First-principles data

Within r2SCAN+rVV10, SrZnPd2Ga in I-4m2 is found to have a density of states within about 0.2 eV of the Fermi energy of 0.395 states/eV per atom.
Zr3C2N in P-3m1 was studied in OFR2, where its density of states within about 0.2 eV of the Fermi energy equals 0.179 states/eV per atom.